r2SCAN+U run on F4LiMo [P2_1/c] finished: largest spin moment within a sphere = 1.71 μB, mean spin splitting in the top 1 eV of filled states = 0.017 eV, mean spin splitting in the bottom 1 eV of empty states = 0.047 eV, best other order less best altermagnet = 0.1 meV per magnetic atom